Computed values

CuAl2 in I4/mcm, interstitial H next to a vacancy of Al; LAK + defect scattering theory (remark: not checked against measurements); direction-averaged residual resistivity per atomic percent in the dilute limit 8.59 μΩ cm per at.%
intermetallic Al<sub>8</sub>Mo<sub>3</sub> in C2/m, (C<sub>i</sub> + V<sub>Al</sub>) complex, vacancy on the 4i Al site whose nearest neighbor is Al at 2.65 Å, cell with β = 101°; PBEsol + defect scattering theory (remark: not checked against measurements; only the initial slope, as a whole at.% may add far less; may not be converged with the cell's size); direction-averaged residual resistivity per atomic percent in the dilute limit 1960 μΩ cm per at.%
cubic lithium aluminide in Fd3̄m, rearranged defect that started as Cl on the Al site; LAK + defect scattering theory (remark: not checked against measurements; a host atom left its site as it relaxed); residual resistivity per atomic percent in the dilute limit 214 μΩ cm per at.%
rhodium monosilicide in Pnma, P on Si's site near Si on Rh's site; PBEsol + defect scattering theory (remark: not checked against measurements; only the initial slope, as a whole at.% may add far less); direction-averaged residual resistivity per atomic percent in the dilute limit 224 μΩ cm per at.%
scandium trialuminide in Pm-3m, (C<sub>i</sub> + V<sub>Al</sub>) complex; RPBE + defect scattering theory (remark: not checked against measurements); residual resistivity per atomic percent in the dilute limit 17.8 μΩ cm per at.%